(123)-oriented tetragonal AgCuCdSnSe₄ surface (space group I4̄, no. 82) by r2SCAN+rVV10 -> surface energy 0.6 J/m²
Fe13Ge2 (space group P-1), (012) surface by r²SCAN -> surface energy 2.2 J/m²
(001)-oriented orthorhombic Li₄MgHg₃ surface (space group Immm, no. 71) by r²SCAN -> surface energy 0.7 J/m²
(0001)-oriented hexagonal RbScO₂ surface (space group P6₃/mmc, no. 194) by r²SCAN -> surface energy 0.6 J/m²
(0001)-oriented rhombohedral GaS surface (space group R3̄m, no. 166) by r2SCAN+rVV10 -> surface energy 0.1 J/m²
(111)-oriented triclinic Zr₇O₁₁N₂ surface (space group P1, no. 1) by r²SCAN -> surface energy 1.2 J/m²
(112̄)-oriented monoclinic BaLaMgRuO₆ surface (space group Cm, no. 8) by r²SCAN -> surface energy 1.3 J/m²
(101̄4)-oriented rhombohedral Sr₃(BO₃)₂ surface (space group R3̄c, no. 167) by r²SCAN -> surface energy 0.8 J/m²
MnFeB (space group C2/m), (010) surface by r²SCAN -> surface energy 2.7 J/m²
(112)-oriented orthorhombic CsZnI₃ surface (space group Cmc2₁, no. 36) by r2SCAN+rVV10 -> surface energy 0.2 J/m²
(110)-oriented monoclinic In₂V₂O₇ surface (space group C2/m, no. 12) by r²SCAN -> surface energy 0.9 J/m²
hexagonal BaAl2O4 (space group P63), (10-11) surface by r2SCAN+rVV10 -> surface energy 1.7 J/m²